Formula & Space group & System & Theory & Remark & Result & observed \\
\hline
tetragonal Fe-Pd-Al compound FePdAl$_2$ & P4/mmm, no. 123 & - & r2SCAN meta-GGA & - & DOS within ~0.2 eV of E$_F$ 0.223 states/eV per atom; average electron speed at the Fermi level 5.994 10⁵ m/s & - \\
monoclinic Sc$_2$BN$_3$ & C2/m, no. 12 & - & HSE06 hybrid DFT & - & frequency of the lowest Γ-point optical mode (negative values denote imaginary frequencies) -330.0 cm⁻¹ & - \\
rhombohedral LuSc$_2$N (lutetium scandium nitride) & R$\bar{3}$m, no. 166 & - & r2SCAN meta-GGA & - & volume per atom 19.0 Å3/atom & - \\
LaScNi2Sn2 & P-3m1 & +1.5% shear strain between [11-20] and [0001] & HSE06 hybrid DFT & - & frequency of the lowest Γ-point optical mode (negative values denote imaginary frequencies) 89.67 cm⁻¹ & - \\
monoclinic magnesium silicon arsenide (MgSiAs$_2$) & Cm, no. 8 & - & HSE06 hybrid DFT & doubtful: it includes the strain energy of another functional's geometry & ΔE$_f$ -0.35 eV/atom & - \\
trigonal InGa$_4$AlSb$_6$ (indium gallium aluminum antimonide) & P3m1, no. 156 & -4.5% uniaxial strain along [11-20], other dimensions held & SOGGA & - & frequency of the lowest Γ-point optical mode (negative values denote imaginary frequencies) 22.73 cm⁻¹ & - \\
FeSi2 & I4/mcm & - & DFT (PBEsol) & not the ground state & ΔE$_f$ -0.41 eV/atom & FeSi2 (β-lebeauite, Cmce): formation enthalpy -19.4 kcal/mol (298 K) \\
PbBiO2F & P21/m & - & HSE06 hybrid DFT & - & computed VBM–CBM gap 3.30 eV & - \\
fcc copper & - & - & r2SCAN meta-GGA & - & c$_{44}$ 89.92 GPa; ν$_H$ 0.342; longitudinal wave velocity of the polycrystalline aggregate 5.080 km s⁻¹; speed of sound (shear waves, polycrystal) 2.487 km s⁻¹; Θ$_D$ (elastic) 368.7 K & C44 75 GPa (cubic, single crystal, 298 K), Poisson's ratio 0.35 (fcc), longitudinal speed of sound 5.01 km/s (298 K), transverse speed of sound 2300 m/s (298 K), Debye temperature 340 K (approximate) \\
InB3P2Sb2 & Cmm2 & - & DFT-LDA & - & volume per atom 17.6 Å3/atom & - \\
cubic Ir-Ga compound IrGa$_2$ & Fm$\bar{3}$m, no. 225 & - & DFT (PBEsol) & - & ρ(300 K) 13.5 μΩ-cm & - \\
tetragonal CsRb$_2$KS$_2$ (cesium rubidium potassium sulfide) & P$\bar{4}$m2, no. 115 & - & r2SCAN meta-GGA & - & ΔE$_f$ -1.23 eV/atom & - \\